First-principles data

ordered W0.5Mo0.5O3 (Pm, No. 6), nanosheet, 2-layer slab; rev-vdW-DF2; energy of cleavage 0.32 J m-2
GeBiSbSe4 (R3m, No. 160), nanosheet, 1-layer slab; DFT (LDA); energy of cleavage 0.37 J m-2
BiSbTe3 (R3m, No. 160), nanosheet, 1-layer slab; PBE+D3(BJ); energy of cleavage 0.47 J m-2
BAs (P63/mmc, No. 194), nanosheet, 2-layer slab; rev-vdW-DF2; energy of cleavage 0.32 J m-2